{"compound": "La21Fe8C12Sb7", "space_group": "Fm-3m", "method": "DFT (r2SCAN)", "Vzz(Fe) [×10²¹ V/m²]": 4.30, "Fe quadrupolar asymmetry parameter ηQ": 0.26, "Vzz(C) [×10²¹ V/m²]": 1.25, "C quadrupolar asymmetry parameter ηQ": 0.63}
{"compound": "ScZnGa2", "space_group": "P4/mmm", "method": "DFT (r2SCAN)", "Sc 3d projected DOS at the Fermi level (states/eV per Sc atom)": 0.54, "Zn 3d projected DOS at the Fermi level (states/eV per Zn atom)": 0.011, "Ga 4s projected DOS at the Fermi level (states/eV per Ga atom)": 0.023, "Ga 4p projected DOS at the Fermi level (states/eV per Ga atom)": 0.19}
{"compound": "AgRh2Se4", "space_group": "Fd-3m", "method": "DFT (r2SCAN)", "CIE L*": 71, "CIELAB a* (+ red, − green)": -1, "CIELAB b* (+ yellow, − blue)": -5, "C*": 5}
{"compound": "CsTlB2Cl8", "space_group": "R-3", "method": "r²SCAN + SOC", "valence-band spin splitting [meV]": 0.00, "k-linear spin-splitting coefficient of the valence band [eV Å]": 0.00, "spin-orbit-induced spin splitting in the conduction band [meV]": 0.00, "spin-splitting coefficient α for conduction electrons [eV Å]": 0.00}
{"compound": "C28H22N8O6", "space_group": "P-1", "method": "r²SCAN + SOC", "r2SCAN Eg w/ SOC [eV]": 3.05}
{"compound": "Mn2ScInO6", "space_group": "R3", "method": "r²SCAN+U shifted to the HSE06 gap", "ordinary-ray index of refraction at a wavelength of 589 nm": 2.44, "nc(589 nm)": 3.41}
{"compound": "LiSrYSe3", "space_group": "C2/m", "method": "r²SCAN+rVV10", "cell volume per atom [Å³ per atom]": 25}
{"compound": "Li2GeF6", "space_group": "P321", "method": "DFT (r2SCAN)", "formation enthalpy [eV/atom]": -3.0}
{"compound": "CuC2NH2Br", "space_group": "P-1", "method": "r²SCAN+rVV10", "45 component of the elastic stiffness tensor in Voigt notation [GPa]": -2.0, "46 component of the elastic stiffness tensor in Voigt notation [GPa]": 0.9, "56 component of the elastic stiffness tensor in Voigt notation [GPa]": -4.1}
{"compound": "YCuZn6", "space_group": "R-3m", "method": "DFT (r2SCAN)", "avg. Bader vol. (Y) [Å^3]": 16.7, "avg. Bader vol. (Cu) [Å^3]": 13.6, "avg. Bader vol. (Zn) [Å^3]": 16.3}
{"compound": "AcPuPO2", "space_group": "Cmcm", "method": "DFT (r2SCAN)", "number of electrons in occupied 6d states per Ac atom": 1.2, "DOS-weighted average of E − E_VBM over occupied Ac 6d states [eV]": -3.50, "number of electrons in occupied 5f states per Ac atom": 0.4, "DOS-weighted average of E − E_VBM over occupied Ac 5f states [eV]": -3.25, "number of electrons in occupied 6d states per Pu atom": 2.0, "DOS-weighted average of E − E_VBM over occupied Pu 6d states [eV]": -3.70}
{"compound": "PdPt3In", "space_group": "Pnma", "method": "DFT (r2SCAN)", "modulus of the indium nuclear quadrupole coupling e²Qq/h [MHz]": 28.9, "highest ν_NQR(In) [MHz]": 4.81}
{"compound": "Sr3ZrTi2O9", "space_group": "C2/m", "method": "DFT (r2SCAN)", "Eg (r2SCAN, no SOC) [eV]": 2.46}
{"compound": "MgMnTi(PO4)3", "space_group": "Cc", "method": "r²SCAN+U shifted to the HSE06 gap", "refractive index at 589 nm for light polarized nearly perpendicular to the ab plane": 1.81, "index of refraction at 9° to the a-axis for a wavelength of 589 nm": 1.85, "index of refraction for b-polarized light (589 nm)": 1.86}
{"compound": "Mn(VO)2(PO4)2", "space_group": "P21/c", "method": "r²SCAN+U", "mh at 24° to [100] [m₀]": 12, "mh* along b [m₀]": 33}
{"compound": "Sc4CoTe", "space_group": "P21/m", "method": "DFT (r2SCAN)", "density of states at the Fermi level [per eV per atom]": 0.53}